Calculated properties

Formula	Symmetry	Method	Mixing energy relative to Si and Ge in the P63/mmc structure [meV/atom]
trigonal Si3Ge	#156	PET-OMAD-S (machine-learned potential)	7.669